Computed values

hexagonal TiWNi₆ in P6̄m2, no. 187 was studied in DFT (r2SCAN), where its worst-axis ρ0λ equals 18.6 ×10⁻¹⁶ Ω m².
trigonal Cs₂NaNiCl₆ in P3̄m1, no. 164 was studied in DFT (r2SCAN), where its Curie temp. equals 101 K, its mean-field transition temperature TMF equals 210 K, its Weiss temperature equals 210 K and its spin wave (SW) bandwidth WSW equals 164 meV.
monoclinic Hf₂Co₃Zn₂ in C2/m, no. 12 was studied in DFT (r2SCAN), where its orbital-resolved DOS at EF for Hf 5d (eV⁻¹ per Hf atom) equals 0.27, its orbital-resolved DOS at EF for Co 3d (eV⁻¹ per Co atom) equals 0.20 and its orbital-resolved DOS at EF for Zn 3d (eV⁻¹ per Zn atom) equals 0.007.
Within DFT (r2SCAN), rhombohedral Sr₂RuIrO₆ in R3̄, no. 148 is found to have a magnetic moment at the Ru site of 1.33 μ_B, a magnetic moment at the Ir site of 0.32 μ_B and a magnetic moment at the O site of 0.13 μ_B.
Within r2SCAN+rVV10, triclinic TlPdH₂F₈ in P1̄, no. 2 is found to have a formation enthalpy of -1.68 eV per atom.
Within DFT (r2SCAN), monoclinic Dy₅S₇ in C2/m, no. 12 (remark: metallic, and in good metals electrons carry most of the heat) is found to have a ratio of bulk modulus to shear modulus of 2.00, a longitudinal acoustic velocity of 4.73 km/s, a transverse elastic wave velocity vt of 2.59 km/s, a mean acoustic wave velocity of 2.89 km/s, a T_Debye of 304 K and a κ_min of 0.69 W/(m·K).
Within DFT (r2SCAN), FeNiRh4Ga2 in P4/mmm is found to have an average Bader volume of Fe of 9.8 Å3, an average Bader volume of Ni of 10.5 Å3, an average Bader volume of Rh of 15.9 Å3 and an average Bader volume of Ga of 10.8 Å3.
orthorhombic CsK₂HgCl₅ in Immm, no. 71 was studied in r2SCAN+rVV10, where its hull distance equals 26 meV per atom, its cohesive energy equals 2.93 eV per atom, its ρ_calc equals 3.46 g/cm3 and its formation enthalpy with spin-orbit coupling equals -1.822 eV per atom.